diamond cubic Si in No. 227, substitutional Pt dopant ($\mathrm{Pt_{Si}}$), charge -1, spin 1/2, about C1 symmetry, nucleus: Si with 1 Pt at 2.32 Å and 3 Si at 2.34 to 2.40 Å, 2.32 Å from the atom with the most spin by DD-PBE0 on HSE06 geometries (remark: not the lowest state that a search found; the ground state is unsure; rough, as it's sensitive to the k-mesh; the isotropic part lacks core polarization) -> ²⁹Si Fermi contact term -55.5 MHz, b(²⁹Si) (A∥ = a + 2b) -11.3 MHz
β-N$_{4}$Si$_{3}$, Au substituting for Si ($\mathrm{Au_{Si}}$), charge -2, spin 1/2, about C1 symmetry, nucleus: Si with 4 N at 1.67 to 1.75 Å, 3.14 Å from the atom with the most spin by r2SCAN on HSE06 geometries (remark: the isotropic part lacks core polarization) -> ²⁹Si Fermi contact term 3.89 MHz, b(²⁹Si) (A∥ = a + 2b) -2.24 MHz
4H-CSi, H-H pair ($\mathrm{H_{i}}$–$\mathrm{H_{i}}$), 4H polytype, charge -1, spin 1/2, about C1 symmetry, nucleus: Si with 1 H at 1.81 Å and 4 C at 1.89 to 1.94 Å, 3.88 Å from the atom with the most spin by DD-PBE0 on HSE06 geometries (remark: this charge is never the stable one; the isotropic part lacks core polarization) -> ²⁹Si Fermi contact term -65.5 MHz, b(²⁹Si) (A∥ = a + 2b) -4.44 MHz
α-quartz O$_{2}$Si, F-H pair ($\mathrm{F_{O}}$–$\mathrm{H_{i}}$), charge -1, spin 1/2, about C1 symmetry, nucleus: Si with 3 O at 1.64 to 1.66 Å, 1 H at 1.82 Å and 1 Si at 2.58 Å, with the most spin by HSE06 (remark: this charge is never the stable one; the isotropic part lacks core polarization) -> ²⁹Si Fermi contact term -778 MHz, b(²⁹Si) (A∥ = a + 2b) -37.8 MHz